Relaxed structures from a DFT study of interstitial H in amorphous In-Hf-Zn oxide (In:Hf:Zn = 3:1:2)

They can include metastable forms and reference structures, such as a clean host or a free molecule. Learned potentials proposed many of the starting structures, and made any amorphous part.

A periodic cell (HHf10In30O85Zn20, charge -1), relaxed in r2SCAN:
146
Lattice="12.2729 0 0 0 12.2729 0 0 0 12.2729" pbc="T T T"
O 8.366 4.552 0.047
Hf 8.636 10.529 0.155
O 6.465 2.512 0.409
Zn 8.223 1.592 0.567
In 1.876 0.581 0.811
In 6.396 4.746 0.767
Zn 10.142 6.884 0.837
O 12.185 10.109 0.869
O 3.195 2.306 0.985
O 2.17 7.832 0.984
Zn 2.838 4.402 1.08
Zn 1.85 9.706 1.147
O 10.442 2.532 1.183
O 9.535 8.722 1.212
Zn 4.283 7.359 1.35
O 4.902 9.269 1.574
O 9.758 11.609 1.624
O 5.157 0.063 1.655
O 6.242 6.661 1.67
Zn 9.175 4.001 1.791
In 12.159 3.667 1.913
O 4.652 4.265 1.857
O 10.687 5.337 1.892
In 7.546 8.314 1.92
Zn 11.072 0.76 1.964
In 5.128 2.144 2
O 7.428 10.54 1.993
O 0.6 1.51 2.141
O 2.353 11.261 2.111
O 1.502 4.867 2.399
O 8.024 1.552 2.536
In 10.946 9.68 2.49
In 1.387 6.941 2.744
O 7.41 4.306 2.772
Hf 5.499 10.706 2.783
O 3.541 6.687 3.037
O 11.698 7.789 3.117
O 8.697 6.998 3.285
Hf 8.545 12.049 3.325
Zn 4.028 4.859 3.581
Zn 1.505 1.967 3.763
In 6.921 6.193 3.807
O 6.315 8.523 3.812
O 10.483 0.498 3.904
In 10.509 6.021 3.905
O 5.679 2.338 4.001
O 9.412 10.142 4.005
O 12.264 3.219 4.102
In 2.021 10.755 4.146
O 12.217 10.239 4.231
Hf 7.672 2.893 4.287
O 3.004 3.337 4.254
O 9.553 3.844 4.286
O 1.952 8.529 4.255
O 4.142 10.292 4.322
O 6.868 11.342 4.322
In 4.14 8.062 4.456
O 2.437 0.606 4.739
O 0.44 6.144 4.686
O 5.236 5.778 4.846
O 8.328 1.156 5.154
In 10.731 2.245 5.174
In 1.414 4.447 5.243
In 7.755 9.359 5.216
In 4.138 1.904 5.325
Hf 0.084 8.224 5.329
In 10.75 11.164 5.476
O 10.54 7.206 5.651
O 7.191 3.854 6.07
O 7.513 7.473 6.207
O 5.039 0.312 6.287
O 11.727 0.561 6.363
In 7.202 12.095 6.423
O 1.258 2.741 6.483
O 4.185 8.326 6.512
In 4.258 10.536 6.523
O 2.084 10.799 6.494
In 5.311 4.753 6.648
O 2.959 5.175 6.63
O 8.925 10.758 6.561
In 1.519 0.595 6.705
O 11.481 9.64 6.78
O 6.337 10.057 6.757
O 1.145 7.826 6.955
O 10.197 2.818 7.181
O 4.492 2.928 7.241
In 9.229 6.914 7.185
Zn 6.014 8.032 7.415
Zn 8.38 3.537 7.6
In 2.929 7.044 7.725
In 2.421 3.551 8.008
O 5.289 6.247 8.023
Zn 10.985 1.236 8.075
In 0.952 9.649 8.094
O 7.064 0.829 8.255
O 2.731 1.249 8.272
Zn 11.187 4.11 8.338
O 9.5 5.24 8.293
In 4.905 1.009 8.353
In 9.82 10.12 8.476
O 4.464 11.164 8.542
O 0.666 4.734 8.579
O 9.385 8.114 8.856
O 10.104 12.108 8.905
H 5.949 8.514 9.09
O 2.611 8.741 9.21
Zn 6.092 10.202 9.201
O 1.099 11.395 9.418
O 12.053 1.992 9.512
O 7.819 3.583 9.46
O 2.975 6.146 9.603
O 11.699 9.412 9.595
O 7.937 10.444 9.662
Zn 1.459 1.074 9.816
In 8.32 0.278 9.861
O 2.345 3.302 10.078
In 5.111 6.072 10.106
Zn 11.081 7.676 10.106
In 3.095 10.784 10.121
O 7.222 6.306 10.292
O 5.325 1.419 10.406
Hf 8.877 5.063 10.434
Zn 8.104 8.039 10.419
O 10.825 4.202 10.482
Hf 0.913 4.787 10.626
Zn 6.622 2.88 10.688
O 0.436 6.812 10.679
O 5.007 10.666 11.019
O 9.238 1.726 11.138
Hf 2.294 7.557 11.1
O 2.798 0.485 11.207
O 5.197 4.283 11.187
O 9.755 6.851 11.23
Hf 12.134 10.746 11.202
Hf 11.163 2.27 11.312
In 3.799 2.558 11.265
O 10.163 10.633 11.261
O 1.814 9.693 11.431
O 4.403 7.488 11.57
O 12.216 0.456 11.848
O 2.294 5.517 11.925
Zn 5.446 9.094 11.939
O 7.539 12.15 11.897
Zn 5.572 12.255 11.942
O 7.382 8.906 12.029
O 0.426 3.429 12.119

A periodic cell (HHf10In30O85Zn20, charge -1), relaxed in HSE06:
146
Lattice="12.2729 0 0 0 12.2729 0 0 0 12.2729" pbc="T T T"
O 8.337 4.589 0.023
Hf 8.676 10.515 0.236
O 6.466 2.499 0.405
Zn 8.198 1.538 0.564
In 1.861 0.601 0.804
In 6.385 4.736 0.761
Zn 10.141 6.891 0.811
O 12.151 10.078 0.857
O 3.208 2.307 0.963
O 2.18 7.833 0.996
Zn 2.839 4.402 1.078
Zn 1.818 9.708 1.141
O 10.442 2.551 1.182
O 9.536 8.718 1.256
Zn 4.285 7.378 1.355
O 4.931 9.275 1.58
O 5.157 0.058 1.657
O 6.248 6.649 1.675
O 9.779 11.619 1.672
Zn 9.165 4.017 1.755
In 12.154 3.683 1.909
O 4.655 4.257 1.853
O 10.675 5.349 1.902
In 7.532 8.311 1.934
Zn 11.064 0.801 2.013
In 5.131 2.136 1.986
O 7.443 10.545 2.032
O 0.606 1.544 2.14
O 2.296 11.276 2.106
O 1.492 4.881 2.371
O 8.033 1.529 2.541
In 10.959 9.676 2.513
In 1.408 6.941 2.75
O 7.417 4.288 2.762
Hf 5.514 10.71 2.794
O 3.557 6.697 3.057
O 11.717 7.792 3.126
O 8.674 6.993 3.307
Hf 8.548 12.046 3.37
Zn 4.045 4.856 3.581
Zn 1.515 2.001 3.763
In 6.905 6.161 3.765
O 6.31 8.524 3.822
O 10.476 0.528 3.95
In 10.506 6.054 3.886
O 5.669 2.33 3.979
O 9.429 10.144 4.017
O 12.265 3.247 4.104
In 2.022 10.775 4.141
O 1.959 8.551 4.242
O 12.224 10.248 4.234
Hf 7.678 2.876 4.288
O 3.004 3.354 4.275
O 9.542 3.822 4.311
O 4.135 10.303 4.318
O 6.863 11.322 4.343
In 4.138 8.088 4.452
O 2.44 0.625 4.739
O 0.488 6.159 4.68
O 5.268 5.738 4.849
O 8.28 1.132 5.164
In 10.759 2.274 5.194
In 7.744 9.367 5.221
In 4.15 1.903 5.317
In 1.421 4.458 5.261
Hf 0.112 8.223 5.323
In 10.763 11.169 5.481
O 10.577 7.179 5.644
O 7.183 3.822 6.075
O 7.546 7.513 6.235
O 5.035 0.317 6.294
O 11.742 0.555 6.372
In 7.193 12.082 6.448
O 1.244 2.753 6.48
O 4.181 8.321 6.499
In 4.248 10.54 6.52
O 8.923 10.748 6.537
O 2.084 10.813 6.483
In 1.526 0.606 6.693
In 5.317 4.729 6.652
O 2.949 5.173 6.655
O 11.493 9.646 6.778
O 6.317 10.068 6.769
O 1.16 7.844 6.958
O 10.203 2.803 7.187
O 4.482 2.915 7.227
In 9.256 6.904 7.158
Zn 6.008 8.003 7.402
Zn 8.396 3.563 7.599
In 2.932 7.049 7.724
In 2.409 3.542 8.005
O 5.302 6.214 8.017
Zn 10.974 1.212 8.083
In 0.956 9.658 8.102
O 7.031 0.696 8.327
O 2.71 1.259 8.266
O 9.499 5.243 8.274
In 4.884 0.995 8.356
Zn 11.178 4.086 8.378
In 9.847 10.083 8.417
O 4.42 11.169 8.532
O 0.664 4.718 8.599
O 9.464 8.085 8.814
O 10.069 12.065 8.855
H 5.877 8.499 9.08
Zn 6.07 10.207 9.139
O 2.6 8.755 9.21
O 1.1 11.389 9.425
O 12.031 1.975 9.526
O 7.8 3.628 9.454
O 3.009 6.184 9.6
O 11.697 9.427 9.603
O 7.945 10.301 9.614
Zn 1.448 1.065 9.823
In 8.34 0.152 9.895
O 2.364 3.316 10.073
In 5.131 6.095 10.103
Zn 11.105 7.665 10.084
In 3.085 10.783 10.132
O 7.232 6.396 10.252
Zn 8.084 8.163 10.34
O 5.307 1.437 10.396
Hf 8.851 5.125 10.411
O 10.774 4.182 10.475
Hf 0.933 4.788 10.633
Zn 6.63 2.876 10.677
O 0.456 6.807 10.68
O 5.002 10.659 10.995
O 9.224 1.666 11.137
Hf 2.312 7.562 11.098
O 2.793 0.486 11.214
O 5.215 4.305 11.185
O 9.769 6.868 11.219
Hf 12.121 10.75 11.204
Hf 11.13 2.278 11.315
In 3.806 2.57 11.255
O 10.141 10.69 11.269
O 1.809 9.696 11.435
O 4.415 7.501 11.573
O 12.223 0.46 11.851
O 2.321 5.519 11.909
Zn 5.471 9.107 11.937
O 7.53 12.081 11.892
Zn 5.561 12.241 11.93
O 0.401 3.452 12.112
O 7.403 8.919 12.071
